DFT results

crystal, space group, case, theory, result
Ga2 Lu1 Ni3, No. 189, -, PBE, maximum atom-resolved spin moment 0.000 Bohr magnetons
Cr2 Hf1 N4 Zr1, No. 65, (001) plane strained biaxially by -4.5%, SevenNet-l3i5 (machine-learned potential), strain energy E_s 56.03 meV/atom; mean biaxial stress (tension positive) -20.00 GPa